Computed values

MgCdHgSe3 (space group P3m1) / PET-MAD-S 1.6 (machine-learned potential) / lowest zone-center optical phonon frequency (negative if imaginary) 24.77 cm^-1